First-principles data

formula & case & method & remark & vertical PL energy, conduction band electron captured by the defect at q = -1 [eV] & vertical photoionization energy for electron emission from charge state -2 [eV] \\
\hline
monoclinic hafnium oxide & Mn-on-Hf substitution (Mn$_{Hf}$), net magnetization 4 μB (q = -1), 5 μB (q = -2) & r2SCAN meta-GGA & such energies were too low in their lab check & 0.76 & 3.36 \\